| formula | space group | case | theory | remark | result | expt. |
|---|---|---|---|---|---|---|
| Al3 Co1 Ti2 | R-3m | at 8 GPa | r²SCAN | - | mean atomic volume 13.9 Å3/atom | - |
| Si | C2/m | at 1 GPa | SCC-DFTB (tight binding) | - | calculated band gap 1.22 eV | Si (phase not stated) at ambient pressure: band gap = 1.17 eV (near 0 K) |
| Li1 P1 Sr1 | Cmcm | - | HSE06@PBE | - | calculated band gap 2.08 eV | - |
| Ca1 O6 Pb1 S1 | P312 | - | HISS+SOC | - | elastic constant C33 130.6 GPa; elastic constant C44 40.84 GPa; Hill-averaged Poisson ratio 0.303; longitudinal wave velocity of the polycrystalline aggregate 5.807 km/s; shear sound speed (polycrystalline) 3.089 km/s; θD^el 447.8 K | - |
| Au1 In1 Li1 Sc1 | F-43m | - | r²SCAN | - | calculated band gap 0.30 eV | - |
| Sb1 Y2 Zn1 | Amm2 | - | r2SCAN-L | - | mean atomic volume 25.3 Å3/atom | - |
| La2 Mg1 O2 | I4/mmm | - | PBEsol | - | lowest optical phonon frequency at Γ (imaginary shown as negative) 126.7 cm-1; phonon-limited resistivity along the c axis at 300 K 163.7 uOhm cm; electron-phonon coupling parameter 1.680 | - |
| RaAuSF | P4/nmm | on the lattice of RaAgSF | HSE06 | - | calculated direct band gap 1.209 eV | - |
| WRuN2 | P3m1 | - | HISS+SOC | doubtful: it relaxed to a cell whose proportions differ from the given one's by over 8% | calculated band gap 0.00 eV | - |
| Ni1 Si2 Y2 Zn1 | Pmm2 | at 2.5 GPa | PBEsol | doubtful: it relaxed to a cell whose proportions differ from the given one's by over 8% | mean atomic volume 17.7 Å3/atom | - |
| Ta2 Ti5 | I4/mmm | - | PBEsol | - | ΔEf 0.08 eV atom⁻¹ | - |
| Mg2 Se1 Te3 Zn2 | P-4m2 | - | r2SCAN0 | - | calculated band gap 3.56 eV | - |
| Hf1 Pt2 Se3 Te3 | P3m1 | - | r2SCAN+D3(BJ) | - | density of electronic states g(E) within roughly 0.2 eV on either side of the Fermi level 0.207 states/eV per atom | - |
| Ag2Cu | P63/mmc | on the lattice of Pt2Cu | r²SCAN | - | 300 K lattice-scattering resistivity in the basal plane 2.058 uOhm cm; phonon-limited resistivity along the c axis at 300 K 2.135 uOhm cm; electron-phonon coupling parameter 0.153; electron mean free path λ (300 K) 39.48 nm | - |
| B1 Si1 | R3m | - | LDA | - | mean atomic volume 10.1 Å3/atom | - |
| O1 V1 | P4/nmm | - | optB88-vdW | without LO-TO splitting | highest optical phonon frequency at Γ 499 cm-1 | - |
| As4 B1 Ga1 In2 | P3m1 | - | PBEsol | - | ΔEf 0.07 eV atom⁻¹ | - |
| Ga2 Mg2 N1 P1 | Imma | - | PBEsol | - | mean atomic volume 16.2 Å3/atom | - |
| Cl6 Cs1 In1 K2 | R3 | - | LDA | - | calculated direct band gap 3.776 eV | - |
| InGa2AsSb2 | P3m1 | -1.5% biaxial strain in the (10-10) plane | r²SCAN | - | mean atomic volume 28.4 Å3/atom | - |
| Ag1 Au2 Zn4 | R-3m | - | HSE06 | - | calculated band gap 0.00 eV | - |
| La1 Mn2 Si2 | I4/mmm | - | r²SCAN | - | D_calc 5.810 g/cm^3 | - |
| In1 Rh1 | P63/mmc | on the lattice of PdIn | HSE06 | - | calculated band gap 0.00 eV | - |
| Ga3 In5 P8 | R3m | - | r²SCAN | - | lattice constant a 4.055 Å; c 79.81 Å; D_calc 4.519 g/cm^3; mean NN distance 2.450 Å | - |